Simulation summary

Formula & Space group & System & Theory & Remark & Result \\
\hline
atomic iodine overlayer on the silicon-terminated (210) face of HfSi (unit cell with b < c < a) & - & 1.07 nm² cell & harmonic free energies on rev-vdW-DF2 & not checked against measurements; rough, and ignores reactions & equilibrium adsorbate coverage at 200 °C, p(I2) = 10 Pa 6.5 per nm²; equilibrium adsorbate coverage at 300 °C, p(I2) = 10 Pa 6.5 per nm²; equilibrium adsorbate coverage at 400 °C, p(I2) = 10 Pa 6.5 per nm² \\
Σ5 (001) twist grain boundary in bcc W & - & - & PBEsol + spin-orbit coupling + Landauer transport & the same calculation in r2SCAN missed its lab check; may not be converged & ASR (area-specific resistance) 2.25 fΩ m²; mean electron reflectivity 64.7 %; G/A (Landauer) 0.2878 ×10¹⁵ S/m² \\
monoclinic O$_2$Zr & - & tungsten replacing zirconium (W$_{\mathrm{Zr}}$), net spin 1 μB at charge +1 and 2 μB at charge 0 & r2SCAN & the host also self-traps holes; from an extrapolated curve; such barriers missed their lab check, and real ones can be far lower & E$_b$,p (classical, CC diagram, q = 0 before capture) 1.43 eV \\
polar orthorhombic ZrO$_2$ (space group Pca2_1) with 6.25% of the cations replaced by Ga and 6.25% by Nb & - & stress-free, one quasi-random Zr28Ga2Nb2O64 cell & r²SCAN+rVV10 & - & average transverse effective charge Z*$_T$ of Ga 3.64 e; average transverse effective charge Z*$_T$ of Zr 5.38 e; average transverse effective charge Z*$_T$ of Nb 6.23 e; average transverse effective charge Z*$_T$ of O -2.66 e \\
reaction cyclo[CH(SiH2)CHCHCHCH]* → (Cp)* + SiH2* on Ni/Si-terminated NiSi(010) (axes b < a < c) & - & - & rev-vdW-DF2 & this method missed its lab check & activation energy from the adsorbed reactant 0.72 eV \\
beta-N$_4$Si$_3$ & - & platinum in an interstitial position (Pt$_{\mathrm{i}}$), charge +1, spin 1/2, about Ci symmetry, nucleus: Si with 4 N at 1.73 to 1.78 Å, 3.45 Å from the atom with the most spin, mean of 4 alike & DD-PBE0 on HSE06 geometries & the isotropic part lacks core polarization & ²⁹Si isotropic hf coupling (A$_{xx}$ + A$_{yy}$ + A$_{zz}$)/3 2.49 MHz; anisotropic ²⁹Si hyperfine constant b (A∥ = a + 2b) 0.30 MHz \\
H diffusion away from the bulk at the Si-terminated Mo$_3$Si(110) surface & - & 1.5 H atoms/nm², from its most stable site up to 2.15 Å deep to that on the surface & RPBE on rescaled rev-vdW-DF2 geometries & not checked against measurements & overall activation energy (no ZPE) 0.13 eV \\
otherwise clean Si(001)-(2×1) surface & - & band of the antisymmetric Si-H stretch of SiH2 bonded to two Si (one mode per cell) at the reacting site before the step SiH2* → Si* + H2(g) (bridging the two atoms of one dimer (Si and Si)), 2.4 nm² cell & PBEsol & - & harmonic normal-mode frequency 2151 cm^-1 \\
the gas-phase dissociative ionization e⁻ + HNMe2 → NHMe⁺ (rearranged) + CH3 + 2 e⁻ & - & parent molecule: dimethylamine & r²SCAN-D4//ωB97X-D3(BJ) & - & thermochemical threshold at 0 K 9.25 eV \\
Cr5B3 & I4/mcm & r2SCAN structure & HSE06 + Boltzmann transport with a constant mean free path & the same calculation in r2SCAN missed its lab check & ordinary Hall coefficient for B ∥ a and ω$_{cτ}$ ≪ 1 at 295 K (R$_H$ < 0 for electrons) -1.62 ×10⁻¹⁰ m³/C; R$_H$ (ordinary, B → 0, B ∥ c, T = 295 K, negative if electron-like) -2.69 ×10⁻¹⁰ m³/C; orientationally averaged weak-field ordinary Hall coefficient at 295 K -1.97 ×10⁻¹⁰ m³/C \\
amorphous WO3 with 4.1 OH per nm² (a model of tungsten's native oxide) versus amorphous HfO2 with 6.7 OH per nm² & - & initial uptake of MoO2Cl2 after the inhibitor butanethiol (100 Pa; a full layer wherever it stays), precursor at 10 Pa & transition-state theory on HSE06-D3(BJ)//r²SCAN+rVV10 (no better than guessing on published processes) & r2SCAN+rVV10 missed its lab check on sticking probabilities; first steps on ideal surfaces, not a film's selectivity; one patch of a glass that a learned potential made; the limits are for a further step that takes 1 s or no time; this approach missed its lab check on selectivity; uptake on oxidised W is rough & log₁₀ of uptake rate on oxidized W over HfO$_2$ (lower limit, 250 °C) -1.9; log₁₀ of uptake rate on oxidized W over HfO$_2$ (lower limit, 400 °C) -2.5; upper estimate of the log10 relative uptake rate, surface-oxidized W versus HfO$_2$, at 250 °C 2.6; upper estimate of the log10 relative uptake rate, surface-oxidized W versus HfO$_2$, at 400 °C 2.4 \\
adsorbate-free m-HfO$_2$($\bar{1}$11) & - & etch step *HfCl + HCl(g) → *HfCl-Cl + H (on 1 O) (HCl splitting its H-Cl bond; once the site has reacted with 1 HCl), 1.31 nm² cell & r²SCAN+rVV10 & the saddle covers only a later part of the step & Hf-Cl separation at the saddle point (bond formed in the reaction) 2.75 angstrom; Cl-H separation at the saddle point (bond broken in the reaction) 2.20 angstrom; lower bound on the imaginary frequency of the transition state 33 cm^-1 \\